formula & symmetry & system & method & remark & result \\
\hline
HfCo3C2 & P6/mmm & on the lattice of HfCo3B2 & GGA-PBEsol & - & density of states within about 0.2 eV of the Fermi level 0.658 states/eV per atom; largest spin moment on one atom 0.000 μB \\
rhombohedral Na$_2$Br$_3$ & R-3c & - & r²SCAN & - & density of states within about 0.2 eV of the Fermi level 0.793 states/eV per atom \\
orthorhombic ScTaGa$_2$As$_2$ & F222 & - & GGA-PBE & - & density of states within about 0.2 eV of the Fermi level 0.388 states/eV per atom \\
rhombohedral TiCrCSi & R3m & - & LDA & - & density of states within about 0.2 eV of the Fermi level 0.960 states/eV per atom; mean Fermi velocity 2.282 10⁵ m/s \\
Fe2Co3Pt3 & P-4m2 & +2.4% uniaxial strain along [001] & GGA-PBEsol & - & density of states within about 0.2 eV of the Fermi level 0.856 states/eV per atom; spin polarisation near the Fermi level -58.01 %; largest spin moment on one atom 2.955 μB \\
TiMo & Pmm2 & - & GGA-PBE & - & density of states within about 0.2 eV of the Fermi level 1.135 states/eV per atom \\
orthorhombic Pb$_2$Si & Imm2 & uniaxial [100] strain of +1.5%, laterally clamped & GGA-PBE & - & density of states within about 0.2 eV of the Fermi level 0.225 states/eV per atom; energy relative to the unstrained cell 1.118 meV/atom; uniaxial stress, positive in tension 0.678 GPa \\
Ni2AuIn2 & P3m1 & - & rev-vdW-DF2 & - & density of states within about 0.2 eV of the Fermi level 0.508 states/eV per atom \\
MoReS4 & - & sheet, +0.8% biaxial strain in its plane & GGA-PBEsol & - & density of states within about 0.2 eV of the Fermi level 0.579 states/eV per atom; energy relative to the unstrained cell 1.480 meV/atom; mean in-plane stress, positive in tension 0.927 N/m \\
orthorhombic Pd$_3$Au$_3$Sn$_2$ & Pmm2 & at 8 gigapascals & GGA-PBE & - & density of states within about 0.2 eV of the Fermi level 0.367 states/eV per atom \\
W2ReS5Se & - & atomically thin sheet & GGA-PBEsol & - & density of states within about 0.2 eV of the Fermi level 0.494 states/eV per atom; spin polarisation near the Fermi level 16.27 %; largest spin moment on one atom 0.291 μB \\
rhombohedral NaGaSeTe & R3m & keeping the InGaSeTe lattice & GGA-PBEsol & - & density of states within about 0.2 eV of the Fermi level 0.714 states/eV per atom; mean Fermi velocity 2.448 10⁵ m/s \\
PtCo2NiB4 & Pm & - & LDA & - & density of states within about 0.2 eV of the Fermi level 0.519 states/eV per atom \\
tetragonal BaAu$_2$Se$_2$ & I4/mmm & - & GGA-PBEsol & doubtful & density of states within about 0.2 eV of the Fermi level 0.044 states/eV per atom \\
trigonal TaZrCN & P3m1 & -2.4% axial strain in the [1-100] direction & GGA-PBEsol & - & density of states within about 0.2 eV of the Fermi level 0.693 states/eV per atom; mean Fermi velocity 3.070 10⁵ m/s; energy relative to the unstrained cell 8.649 meV/atom; uniaxial stress, positive in tension -10.02 GPa \\
Ni4SiGe3 & Pm & +1% biaxial strain in the (100) plane & GGA-PBEsol & - & density of states within about 0.2 eV of the Fermi level 0.286 states/eV per atom; mean in-plane stress, positive in tension 2.193 GPa \\
rhombohedral LiTiO$_2$ & R3m & - & LDA (VWN) & - & density of states within about 0.2 eV of the Fermi level 0.390 states/eV per atom; mean Fermi velocity 3.903 10⁵ m/s \\
hexagonal AuZn$_3$B & P6/mmm & at 6 gigapascals & LDA & - & density of states within about 0.2 eV of the Fermi level 0.177 states/eV per atom \\
rhombohedral TaNbCN & R3m & - & GGA-PBE & - & density of states within about 0.2 eV of the Fermi level 0.293 states/eV per atom; mean Fermi velocity 7.786 10⁵ m/s \\
Sr2HfRuO6 & C2/m, No. 12 & - & MS2 & - & density of states within about 0.2 eV of the Fermi level 0.213 states/eV per atom; spin polarisation near the Fermi level -99.75 %; largest spin moment on one atom 1.435 μB \\
HfW2N3 & P-3m1 & on the lattice of HfTi2N3 & GGA-PBEsol & - & density of states within about 0.2 eV of the Fermi level 0.406 states/eV per atom \\
Ti2IrPdSi4 & Pm & - & GGA-PBE & - & density of states within about 0.2 eV of the Fermi level 0.562 states/eV per atom \\
cubic Te & Pm-3m & ε$_{biax}$ = +1% in the (001) plane & LDA & - & density of states within about 0.2 eV of the Fermi level 0.554 states/eV per atom; mean Fermi velocity 15.71 10⁵ m/s; mean in-plane stress, positive in tension 1.189 GPa \\
stannite Cu$_2$MnSnSe$_4$ & I-42m & +1.8% shear deformation between [001] and [100] & GGA-PBE & - & density of states within about 0.2 eV of the Fermi level 0.191 states/eV per atom; spin polarisation near the Fermi level 8.76 %; largest spin moment on one atom 4.572 μB \\
Mg4Ag3Au & Im-3m & - & r²SCAN & doubtful & density of states within about 0.2 eV of the Fermi level 0.283 states/eV per atom \\
cubic Co$_3$Au & Pm-3m & - & optB88-vdW & - & density of states within about 0.2 eV of the Fermi level 1.035 states/eV per atom; mean Fermi velocity 3.489 10⁵ m/s; spin polarisation near the Fermi level -73.58 %; largest spin moment on one atom 1.628 μB \\
α-WB & - & ε$_{biax}$ = +1.6% in the (001) plane & WC & - & density of states within about 0.2 eV of the Fermi level 0.310 states/eV per atom \\
CsK & Pm-3m & -1% biaxial strain in the (001) plane & r²SCAN & - & density of states within about 0.2 eV of the Fermi level 0.936 states/eV per atom; mean Fermi velocity 4.825 10⁵ m/s; energy relative to the unstrained cell -0.117 meV/atom; mean in-plane stress, positive in tension 0.003 GPa \\
orthorhombic HfNb$_2$ZrSi$_4$ & Pmmm & at 10 gigapascals & vdW-DF-C09 & - & density of states within about 0.2 eV of the Fermi level 0.500 states/eV per atom \\
hexagonal Ta$_4$WN$_5$ & P-6m2 & - & LDA & - & density of states within about 0.2 eV of the Fermi level 0.237 states/eV per atom \\
rhombohedral Ga$_3$Al$_2$N$_2$As$_3$ & R3m & - & r²SCAN & - & density of states within about 0.2 eV of the Fermi level 0.077 states/eV per atom \\
tetragonal ZrTi$_2$N$_2$O & I4mm & - & GGA-PBEsol & - & density of states within about 0.2 eV of the Fermi level 0.517 states/eV per atom \\